First-principles data

compound & symmetry & case & method & remark & result & experiment \\
\hline
Mg₄Zr₄PdAu₃In₄ & P4̄3m & - & DFT-r2SCAN & - & formation energy -0.4 eV per atom & - \\
Mg₂Cd₄Te₃Se₃ & P1 & - & DFT-HSE06 & - & formation energy -0.8 eV per atom & - \\
Co₄AgAl₅ & P4/mmm & (110) surface, 4.0 Å slab & DFT (LDA) & - & work function 4.9 eV & - \\
InMnF₃ & P1̄ & - & PBEsol+DMFT & not the ground state & largest lasting moment of a d shell in the paramagnet 4.913 μB; largest instantaneous moment of a d shell 4.922 μB & - \\
Ga₂Si₂O₇ & C2/m & (110) surface, 9.7 Å slab & r2SCAN+D4 & - & surface energy 0.8 J/m² & - \\
KGdS₂ & R3̄m & - & DFT-PBEsol & - & lattice constant a 4.040 Å; lattice constant c 21.74 Å & a = 4.075, c = 21.89 Å (α-NaFeO2 type, X-ray diffraction) \\
CaVB4 & P6/mmm & neutral B vacancy, 24-atom cell & revTPSS & - & density of states within about 0.4 eV of the Fermi level 0.374 states/eV per atom & - \\
CsMg₃CdAs₃ & Pmm2 & neutral F interstitial defect, 32-atom host supercell, chemical potentials taken from the elemental phases & DFT-r2SCAN & - & formation energy -3.2 eV & - \\
BaSrBiAt & R3m & (11-20) surface, 5.0 Å film & sX-LDA & - & ionization energy 3.9 eV & - \\
Ga₃Al₁₀Zn₂P₆As₉ & Cm & two widely spaced dopants & AM05 & doubtful: it includes the strain energy of another functional's geometry & interaction energy of the pair (negative for attraction) 0.045 eV & - \\
Zr₂Al₃ & - & film, in (110) orientation,, t_film ≈ 9 Å, surface ∥ parent {210}_cubic & v2-sregTM & - & work function 3.7 eV & - \\
Sr₂MgNiIn₆ & P3̄m1 & - & SevenNet-0 (machine-learned potential) & - & formation energy -0.3 eV per atom & - \\